Compound	Space group	Functional	net magnetization [μB/atom]
lithium tungsten sulfide LiWS₂	P1̄	DFT (r2SCAN)	0.00
Na₂SiTe₄Zn	Pc	HSEsol	0.00
intermetallic Sc₃Pt₅	P6₃/mmc	DFT-PBE	0.00
lithium manganese zinc nitride LiMn₂ZnN	P4/mmm	DFT (r2SCAN)	0.00
Zr2Tc3Si	P63/mmc	DFT (r2SCAN)	0.00
K₂O₃Po	Cm	hybrid DFT (HSE06)	0.00
AlNb3O6	P63/mcm	DFT-PBEsol	0.00
rutile hafnium oxide	-	r2SCAN+rVV10	0.00
potassium sodium mercury telluride KNaHgTe₂	I4̄m2	DFT (r2SCAN)	0.00
RaBaHf2O6	Fm-3m	DFT (r2SCAN)	0.00
AlBCaO₄	P6̄	DFT (r2SCAN)	0.00
KLaTe4	P4/nbm	DFT (r2SCAN)	0.00